DFT (r2SCAN) predicts that a Zn atom (neighbours O at 1.94, 1.97, 1.99 and 2.10 Å; nearest metal Zn at 2.93 Å; 3.66 Å from the defect) at interstitial H (charge +1; as a hydroxyl; nearest metals Ga at 2.3 Å, Zn at 2.3 Å, Zn at 2.7 Å, Ga at 2.8 Å and In at 3.0 Å) in InGaZnO4 in a low-density amorphous state at 5.53 g/cm³ (remark: not checked against measurements; a learned potential made the glass; without the cell's charged background, about 0.2 eV higher per unit of positive charge; with the core hole its sign may differ) has an initial-state contribution to the Zn 1s binding energy shift from the average over Zn atoms in the defect-free film of 0.47 eV and an initial-state zinc 1s core-electron binding energy minus that of the same atom without the defect of 0.79 eV.